TiSi2 (space group Cmcm), Hf_{Ti}, rich limits set by the pure elements or spontaneous vacancies, ignoring other compounds by RPBE on r2SCAN geometries (remark: not checked against measurements) → heat of solution of bulk hafnium at the Ti-rich limit 0.01 eV, heat of solution of bulk hafnium at the Si-rich limit -1.37 eV
Ni2Al3 (space group P-3m1), I_{i}, most stable site, I taken from I2 gas by PBEsol on rescaled r2SCAN geometries (remark: not checked against measurements; the lowest interstitial has a host atom off its site, which may take a high barrier to reach; in the undisturbed crystal it would dissolve less, bind to vacancies much more strongly and perhaps move faster) → dissolution energy neglecting zero-point vibrations 3.73 eV, solution energy with zero-point vibrational energy (ZPVE) evaluated at the r2SCAN level 3.76 eV
Pd2Si (space group P-62m), Ta_{Pd}, the lowest of the inequivalent sites, rich limits set by the pure elements or spontaneous vacancies, ignoring other compounds by optB86b-vdW on r2SCAN geometries (remark: not checked against measurements) → heat of solution of bulk tantalum at the Pd-rich limit 1.19 eV, heat of solution of bulk tantalum at the Si-rich limit 0.18 eV
Zr (space group P63/mmc), Sc_{Zr} by r2SCAN meta-GGA (remark: not checked against measurements) → heat of solution of Sc from bulk scandium -0.16 eV
AuAl2 (space group Fm-3m), W_{Au} by RPBE on r2SCAN geometries (remark: not checked against measurements) → heat of solution of tungsten (references: bulk W and bulk Au) 3.21 eV
ZrC (space group Fm-3m), W on Zr's site, rich limits set by the pure elements or spontaneous vacancies, ignoring other compounds by optB86b-vdW on r2SCAN geometries (remark: not checked against measurements) → heat of solution of bulk tungsten at the Zr-rich limit 0.90 eV, heat of solution of bulk tungsten at the C-rich limit -0.29 eV
MoSi2 (space group I4/mmm), K_{Mo} by optB86b-vdW on r2SCAN geometries (remark: not checked against measurements; may not be converged with the cell's size) → heat of solution of potassium (references: bulk K and bulk Mo) 7.99 eV
RuSi (space group Pm-3m), He trapped at a vacancy of Si, He next to 8 Ru and 6 Si, including the vacancy's formation, He taken from He gas, removed Si referred to the pure element by PBEsol on rescaled r2SCAN geometries (remark: not checked against measurements) → dissolution energy neglecting zero-point vibrations 2.38 eV, solution energy with zero-point vibrational energy (ZPVE) evaluated at the r2SCAN level 2.48 eV